First-principles data

Cu2CdSnTe2Se2 (C2), temperature: 300, grain: 20 by r2SCAN+rVV10 → lattice thermal conductivity along [001] at 300 K obtained by solving the BTE with r2SCAN force constants 4.25 W m-1 K-1
AgMg2AlTe4 (I-4), temperature: 300, grain: 20 by r²SCAN → lattice thermal conductivity along [001] at 300 K obtained by solving the BTE with r2SCAN force constants 2.63 W m-1 K-1